Relaxed structures from a DFT study of the aqueous equilibrium [MoO(OH)3(H2O)] + C2H5NO2 ⇌ [MoO(C2H4NO2)(OH)2(H2O)] + H2O; ligand, in any protonation state: glycinate

They can include metastable forms and fragments. Learned potentials proposed many of the starting structures.

A dissolved species (2 C, 8 H, 1 Mo, 1 N and 6 O atoms, doublet), relaxed in B3LYP-D4 in a continuum of water:
18
pbc="F F F"
Mo 1.077 0.935 1.144
N -0.637 -1.475 -1.163
C -1.457 -0.354 -1.676
C -1.496 0.84 -0.729
O -2.166 1.818 -1.049
O -0.836 0.743 0.382
H 0.333 -1.126 -0.918
H -0.556 -2.22 -1.865
H -2.482 -0.705 -1.859
H -1.029 -0.024 -2.633
O 1.597 -0.135 -0.435
O 2.693 0.2 1.949
O 1.385 2.588 0.956
O 0.211 0.518 2.841
H -1.046 -1.892 -0.317
H 2.471 -0.553 -0.365
H 2.695 0.216 2.92
H -0.755 0.626 2.816

A dissolved species (2 C, 6 H, 1 Mo, 1 N and 5 O atoms, doublet), relaxed in B3LYP-D4 in a continuum of water:
15
pbc="F F F"
Mo 1.254 0.123 0.267
N -0.63 0.386 -0.85
C -1.546 -0.754 -0.636
C -1.24 -1.415 0.698
O -0.088 -1.071 1.23
O -1.999 -2.221 1.216
H -0.436 0.519 -1.849
H -1.067 1.259 -0.532
H -1.377 -1.506 -1.421
H -2.6 -0.446 -0.673
O 1.568 2.009 -0.022
O 2.271 -0.791 -0.713
O 2.054 0.349 2.013
H 2.589 1.155 2.12
H 1.247 2.403 -0.85

A dissolved species (2 C, 8 H, 1 Mo, 1 N and 6 O atoms, doublet), relaxed in B3LYP-D4 in a continuum of water:
18
pbc="F F F"
Mo 0.441 -0.724 -1.056
N 0.008 0.158 1.109
C -0.386 1.57 1.036
C -0.916 1.907 -0.351
O -1.525 2.958 -0.563
O -0.66 1.033 -1.275
H -0.724 -0.395 1.558
H 0.846 0.044 1.683
H 0.493 2.211 1.205
H -1.142 1.839 1.788
O 1.28 -2.179 -0.104
O -1.441 -1.769 -0.517
O 0.252 -1.191 -2.678
O 2.04 0.349 -1.013
H 2.205 -2.093 0.179
H -2.236 -1.222 -0.393
H -1.412 -2.385 0.236
H 2.879 -0.11 -0.844

A dissolved species (2 C, 8 H, 1 Mo, 1 N and 6 O atoms, doublet), relaxed in B3LYP-D4 in a continuum of water:
18
pbc="F F F"
Mo 0.856 1.096 1.19
N -0.312 -1.528 -1.208
C -1.344 -0.59 -1.706
C -1.626 0.555 -0.739
O -2.475 1.386 -1.05
O -0.971 0.569 0.378
H -0.08 -2.229 -1.923
H -0.628 -2.035 -0.371
H -2.276 -1.14 -1.896
H -0.993 -0.163 -2.656
O 1.598 0.224 -0.423
O 2.577 0.665 1.998
O 0.832 2.784 1.078
O 0.071 0.435 2.849
H 0.565 -0.992 -0.951
H 2.537 -0.017 -0.347
H 2.564 0.632 2.969
H -0.895 0.347 2.808

A dissolved species with 12 outer waters (2 C, 30 H, 1 Mo, 1 N and 17 O atoms, doublet), relaxed in B3LYP-D4 in a continuum of water:
51
pbc="F F F"
Mo 1.228 -0.972 0.741
N -0.033 -1.638 -0.914
C -0.534 -3.008 -0.703
C -0.628 -3.275 0.787
O 0.134 -2.509 1.525
O -1.351 -4.143 1.268
H 0.52 -1.555 -1.789
H -0.833 -0.992 -1.032
H 0.181 -3.735 -1.121
H -1.51 -3.168 -1.183
O 0.893 0.833 0.111
O 2.799 -1.44 0.365
O 1.151 -0.314 2.556
H 1.322 0.647 2.748
H 0.682 0.96 -0.851
O -1.806 1.247 1.128
H -1.845 0.643 1.906
H -0.864 1.222 0.869
O -2.322 -2.979 3.702
H -3.282 -3.112 3.701
H -1.999 -3.467 2.914
O -1.473 -0.34 3.39
H -0.524 -0.455 3.141
H -1.823 -1.251 3.524
O -2.244 0.271 -1.364
H -3.159 0.11 -1.638
H -2.283 0.61 -0.434
O 1.449 2.267 3.394
H 1.32 2.828 2.603
H 0.583 2.282 3.867
O 0.911 -1.878 -5.701
H -0.015 -2.16 -5.76
H 1.016 -1.241 -6.426
O 1.518 -0.832 -3.207
H 1.043 0.021 -3.089
H 1.28 -1.162 -4.103
O 0.067 1.37 -2.438
H 0.156 2.35 -2.356
H -0.859 1.135 -2.21
O 0.598 4.022 -1.946
H 0.737 3.942 -0.974
H -0.125 4.661 -2.043
O 0.908 3.454 0.813
H 0.935 2.488 0.594
H -0.018 3.623 1.047
O -0.981 2.017 4.737
H -1.282 1.164 4.346
H -1.651 2.665 4.472
O 4.189 -0.5 -2.649
H 4.589 -0.091 -3.43
H 3.236 -0.611 -2.886

A dissolved species with 12 outer waters (2 C, 30 H, 1 Mo, 1 N and 17 O atoms, doublet), relaxed in B3LYP-D4 in a continuum of water:
51
pbc="F F F"
Mo -0.193 -1.425 -0.786
N -1.595 -0.256 -1.948
C -2.641 -1.09 -2.563
C -2.85 -2.333 -1.719
O -1.909 -2.566 -0.844
O -3.822 -3.07 -1.868
H -1.099 0.314 -2.664
H -2.035 0.402 -1.273
H -2.315 -1.42 -3.562
H -3.59 -0.546 -2.675
O 0.536 0.283 -0.192
O 0.956 -2.118 -1.795
O 0.006 -2.12 1.007
H 0.023 -1.506 1.786
H 0.801 0.913 -0.916
O -3.095 1.214 0.014
H -2.703 1.263 0.918
H -3.324 2.129 -0.206
O -0.099 1.221 -3.92
H -0.55 1.983 -4.312
H 0.552 1.604 -3.283
O -0.122 -0.635 3.31
H -0.418 -1.216 4.028
H -0.859 0.004 3.158
O 2.191 0.946 3.322
H 1.426 0.346 3.468
H 2.632 0.561 2.531
O -1.901 1.322 2.528
H -1.099 1.856 2.288
H -2.38 1.843 3.191
O 0.44 2.324 1.631
H 1.099 2.035 2.305
H 0.435 1.567 0.994
O 1.616 2.026 -1.971
H 1.574 2.845 -1.419
H 2.532 1.67 -1.863
O 1.349 4.137 -0.226
H 2.193 4.524 0.054
H 1.064 3.565 0.529
O 3.047 -0.153 0.883
H 3.073 -1.128 1.027
H 2.135 0.001 0.537
O 4.046 0.818 -1.493
H 4.793 1.411 -1.326
H 3.816 0.434 -0.611
O 2.679 -2.895 1.237
H 1.707 -2.738 1.185
H 2.834 -3.215 2.139
O -3.901 -5.353 -0.252
H -3.843 -4.539 -0.801
H -3.212 -5.24 0.419

A dissolved species with 12 outer waters (2 C, 32 H, 1 Mo, 1 N and 18 O atoms, doublet), relaxed in B3LYP-D4 in a continuum of water:
54
pbc="F F F"
Mo 0.184 -0.754 -1.408
N 0.615 0.191 0.736
C -0.448 1.111 1.147
C -1.275 1.534 -0.052
O -2.085 2.475 0.037
O -1.119 0.857 -1.131
H 0.758 -0.532 1.443
H 1.504 0.689 0.652
H -0.065 2.005 1.657
H -1.137 0.604 1.84
O 1.601 -2.012 -0.946
O -1.059 -1.961 -0.131
O -0.576 -1.309 -2.82
O 1.496 0.537 -2.027
H 2.525 -1.692 -1.087
H -1.91 -1.565 0.245
H -0.564 -2.465 0.58
H 2.412 0.194 -2.082
O 3.952 -0.716 -1.412
H 4.163 -0.088 -0.672
H 4.797 -1.01 -1.783
O 2.447 2.791 -0.698
H 1.909 2.104 -1.15
H 1.871 3.252 -0.047
O 4.221 1.148 0.542
H 3.813 0.84 1.365
H 3.57 1.792 0.154
O 1.259 4.315 1.287
H 1.642 4 2.12
H 0.291 4.399 1.473
O 0.68 -3.251 1.378
H 0.885 -2.702 2.168
H 1.267 -2.911 0.667
O -3.949 2.444 -1.969
H -3.272 2.542 -1.254
H -4.695 2.998 -1.69
O -1.532 -4.419 -1.614
H -1.543 -3.571 -1.132
H -0.578 -4.538 -1.819
O 1.237 -4.481 -2.092
H 1.7 -5.126 -1.536
H 1.416 -3.606 -1.668
O -4.376 -0.247 -1.702
H -5.322 -0.438 -1.796
H -4.294 0.733 -1.827
O 1.123 -1.61 3.584
H 1.918 -1.054 3.565
H 0.396 -0.992 3.757
O -3.298 -0.915 0.688
H -3.879 -1.563 1.114
H -3.752 -0.675 -0.164
O -1.456 4.544 1.707
H -1.764 3.767 1.18
H -1.701 4.341 2.623

A dissolved species with 12 outer waters (2 C, 32 H, 1 Mo, 1 N and 18 O atoms, doublet), relaxed in B3LYP-D4 in a continuum of water:
54
pbc="F F F"
Mo 0.967 -0.465 -0.607
N 0.788 0.095 1.682
C -0.163 1.194 1.871
C -0.204 2.051 0.619
O -0.558 3.244 0.68
O 0.131 1.474 -0.476
H 0.519 -0.716 2.24
H 1.712 0.399 2.013
H 0.073 1.82 2.744
H -1.178 0.79 2.009
O 1.745 -2.128 0.01
O -0.958 -1.197 -0.063
O 0.646 -0.667 -2.278
O 2.675 0.399 -0.52
H 1.135 -2.912 0.013
H -1.792 -0.664 -0.253
H -1.106 -1.771 0.731
H 3.408 0.035 0.034
O -1.168 4.257 -1.768
H -1.643 5.091 -1.637
H -0.9 3.963 -0.859
O -1.588 0.112 -3.836
H -1.959 0.893 -3.363
H -0.774 -0.117 -3.342
O 3.234 -2.424 2.24
H 2.675 -2.169 2.989
H 2.651 -2.329 1.442
O -3.191 -0.009 -0.694
H -3.039 0.823 -1.201
H -3.4 -0.673 -1.388
O 2.042 4.157 1.674
H 2.014 4.855 2.346
H 1.111 4.028 1.407
O 3.111 1.795 2.666
H 3.157 1.902 3.627
H 2.742 2.645 2.324
O -0.768 -3.321 -2.587
H -0.194 -2.534 -2.601
H -1.673 -2.941 -2.645
O -1.287 -2.89 1.989
H -0.699 -2.746 2.748
H -2.176 -2.98 2.366
O 0.049 -4.295 -0.115
H -0.557 -3.991 0.587
H -0.357 -3.995 -0.964
O 4.61 -0.173 1.371
H 4.186 0.562 1.866
H 4.215 -0.986 1.763
O -3.155 -1.846 -2.808
H -2.648 -1.146 -3.301
H -3.874 -2.118 -3.398
O -2.775 2.159 -2.383
H -2.222 2.96 -2.182
H -3.59 2.497 -2.784
